First-principles data

When triclinic As4 I2 S5 [P1, no. 1] is calculated with r2SCAN+D4, the energy of formation is -0.1 eV per atom.

We ran GGA-PBE on monoclinic Na2 O3 Zn2 [P2_1/c, no. 14] and found that its energy of formation is -1.4 eV per atom.

When FeO(OH) [Pna21] is calculated with r²SCAN, the energy of formation is -1.4 eV per atom. Measurements on FeO(OH) (goethite, Pnma) find a formation enthalpy of -558.98 kJ/mol (298 K).

We ran r2SCAN+U on CsFe2AuO5 [Pmma] and found that its energy of formation is -1.3 eV per atom.